Computed values

CoAgAl2 (P4/mmm), -2.4% biaxial strain in the (001) plane by DFT (PBE) -> magnetic moment 0.11 μB per atom
PbAuNd (P6$_{3}$/mmc) by WC -> magnetic moment 1.23 μB per atom